We ran GGA-PBE on the (110) surface of zinc-blende gallium monoarsenide (12.2 Å film) and found that its E_surf is 0.56 J m-2. When it is measured, the surface energy is 0.86 J/m² (zinc-blende, (110) face).
When the (001) surface of rock-salt burnt lime (19.4 Å film) is calculated with GGA-PBE, the E_surf is 0.64 J m-2. Experiment gives CaO (Fm-3m) a mean surface energy of 1.31 J/m² (heat of solution).
When the (10-10) surface of hexagonal Mg1 Pt1 Sc1 Si1 (P63mc) (3.7 Å film) is calculated with GGA-PBEsol, the E_surf is 1.65 J m-2.
When the (0001) surface of hexagonal Ag1 Mg3 (P63/mmc) (9.7 Å film) is calculated with LDA (VWN) (remark: doubtful: it includes the strain energy of another functional's geometry), the E_surf is 0.86 J m-2.
When the (110) surface of orthorhombic Hf1 S4 Sn1 (Imma) (7.7 Å film) is calculated with vdW-DF (remark: doubtful: it includes the strain energy of another functional's geometry), the E_surf is 0.46 J m-2.
We ran r²SCAN on the (010) surface of monoclinic ordered Hf0.5Ti0.5Si (P21/m) (9.3 Å film) (remark: doubtful: it includes the strain energy of another functional's geometry) and found that its E_surf is 1.92 J m-2.
When the (0001) surface of trigonal Ca1 Mg2 Sb2 (P-3m1) (22.4 Å film) is calculated with r2SCAN+rVV10 (remark: doubtful: it includes the strain energy of another functional's geometry), the E_surf is 0.68 J m-2.
When the (110) surface of zinc-blende mercury(II) selenide (F-43m) (13.0 Å film) is calculated with PET-OMAD-S+D3(BJ) (machine-learned potential), the E_surf is 0.39 J m-2.
We ran PET-OMAD-S (machine-learned potential) on the (10-10) surface of trigonal Cu2 Ru4 Ta3 Ti3 (P-3m1) (7.6 Å film) and found that its E_surf is 2.31 J m-2.
When the (110) surface of tetragonal silver gallium ditelluride (I-42d) (6.7 Å film) is calculated with SevenNet-l3i5 (machine-learned potential), the E_surf is 0.23 J m-2.
We ran MACE-MPA-0 (machine-learned potential) on the (100) surface of alpha-cristobalite SiO2 (P41212) (7.6 Å film) and found that its E_surf is 0.52 J m-2. As measured, SiO2 (phase not stated) has a mean surface energy of 0.287 J/m² (surface free energy in vacuo).
We ran GGA-PBEsol on the (001) surface of 3C-metallic silver (4.1 Å film) and found that its E_surf is 1.14 J m-2. In experiments on Ag (Fm-3m), the mean surface energy is 1.12 J/m² (solid at melting point).
When the (010) surface of SnSi2CGe2 (Cm) (3.7 Å film) is calculated with GGA-PBE, the E_surf is 0.58 J m-2.
When the (110) surface of B3 aluminum monophosphide (15.5 Å film) is calculated with GGA-PBEsol, the E_surf is 0.99 J m-2.
We ran GGA-PBEsol on the (11-20) surface of δ-WN (P-6m2) (7.1 Å film) and found that its E_surf is 2.13 J m-2.
When the (001) surface of CaC2-type barium dioxide (10.3 Å film) is calculated with GGA-PBEsol, the E_surf is 0.29 J m-2.